Simulation summary

| formula | space group | case | method | remark | result |
|---|---|---|---|---|---|
| single Sn adatom at a square-microfacet (A-type) step on the Ni(111) surface | - | - | RPBE | the same calculation in r2SCAN+rVV10 missed its lab check on barriers | diffusion barrier for hops on the terrace above the step 0.061 eV; activation energy for adatom hopping along the foot of the step 0.237 eV; descent saddle-point energy for the hop mechanism, relative to the upper-edge adsorption site 0.408 eV; ES barrier for descent by hopping, E_saddle(step) − E_saddle(terrace) 0.409 eV; interlayer diffusion barrier by the exchange (push-out) mechanism, from the upper step edge 0.512 eV; ESB for descent by exchange (descent transition state relative to terrace transition state) 0.514 eV |
| monoclinic O2Zr | - | Mg-Cl pair (Mg_Zr–Cl_O), charge -2, spin 1/2, on the O site with 3 Zr at a mean 2.09 Å, about C1 symmetry, nucleus: O with 4 Zr at 2.12 to 2.29 Å, 2.12 Å from the atom with the most spin | DD-PBE0 on HSE06 geometries | - | isotropic ¹⁷O HFCC 1.23 MHz; uniaxial hyperfine constant b of the oxygen-17 nucleus (A∥ = a + 2b) -6.50 MHz; ¹⁷O quadrupole coupling constant -0.36 MHz; Voronoi spin population of the atom 0.072 electrons |
| wurtzite BeO | P63mc | F on O's site next to a vacancy of Be, in its lowest form at each charge | HSEsol | the spin is unsure; not checked against measurements | (+/0) donor level above the valence band 1.14 eV; shift per unit pressure of the (+1/0) defect level measured from the valence band edge, ET − EV 1 meV/GPa; pressure derivative of the (+1/0) level depth below the conduction-band minimum 48 meV/GPa |
| amorphous In-Zn mixed oxide with a molar In-to-Zn ratio of 1:5 | - | Zn atom (bonded to 4 O; 3.97 Å from the defect) at an O vacancy (charge 0; the missing O was bonded to 4 Zn; nearest metals Zn at 1.7 Å, Zn at 1.7 Å, Zn at 1.8 Å, Zn at 2.4 Å and Zn at 3.2 Å) | LAK on r2SCAN geometries | such values missed their lab check; a learned potential made the glass | ⁶⁷Zn quadrupole coupling constant (C_Q) 18.3 MHz |
| aqueous-phase ligand exchange [Pb(H2O)6]²⁺ + HPO4²⁻ → [Pb(HPO4)(H2O)5] + H2O | - | ligand, in any protonation state: phosphate | ωB97M-V/SMD//B3LYP-D4 with 12 explicit outer waters | this method missed its lab check; the method's mean absolute error on like measurements is 2.5 log units | log10 of the complex formation constant at 25 °C 6.2; standard reaction Gibbs energy at 25 °C -35.3 kJ mol⁻¹ |
| GaN | - | P-Mg pair (P_N–Mg_Ga), energetically preferred configuration in each charge state | DFT (r2SCAN) | not checked against measurements | Ω_rel at q = 0 16.2 Å³; biaxial strain coefficient of the formation energy, (001) plane, tensile strain positive, charge state q = 0 -420 meV/%; formation energy change per unit tensile strain under [100] uniaxial stress, defect charge 0 -142 meV/% |
| Si | - | S-Pt pair (S_Si–Pt_Si), charge -1, spin 1/2, about Cs symmetry, nucleus: Si with 3 Si at 2.34 to 2.52 Å, 1 S at 2.66 Å and 1 Pt at 2.79 Å, 2.79 Å from the atom with the most spin | PBEsol on HSE06 geometries | this charge is never the stable one; the isotropic part lacks core polarization | ²⁹Si a_iso 6.65 MHz; axial component b of the ²⁹Si hyperfine tensor (A∥ = a + 2b) 0.08 MHz |
| V_O defect in amorphous In-Ga-Mg oxide, In/Ga/Mg = 1/1/1 | - | O site with 3 In + 1 Mg neighbours, averaged over 4 sites | hybrid DFT (HSE06) | a learned potential made the glass; probably too shallow; leaves out levels buried in the valence band | filled KS defect level vs. CBM, q = 0 -1.38 eV |